First-principles data

OH-terminated amorphous MoO₃ (4.1 groups/nm², a model for natively oxidized Mo) relative to OH-terminated amorphous SiO₂ (4.1 groups/nm²), initial uptake of dimethylbis(methylcyclopentadienyl)hafnium with no inhibitor, precursor partial pressure 10 Pa / transition-state theory on HSE06-D3(BJ)//r²SCAN+rVV10 (no better than guessing on published processes) (remark: r2SCAN+rVV10 missed its lab check on sticking probabilities; first steps on ideal surfaces, not a film's selectivity; one patch of a glass that a learned potential made; the slab has a lower form; this approach missed its lab check on selectivity; uptake on oxidised Mo is rough) / log10 of the uptake rate on oxidised Mo over that on SiO2 (150 °C) -1.1 / log10 of the uptake rate on oxidised Mo over that on SiO2 (250 °C) -1.0 / log10 of the uptake rate on oxidised Mo over that on SiO2 (350 °C) -0.8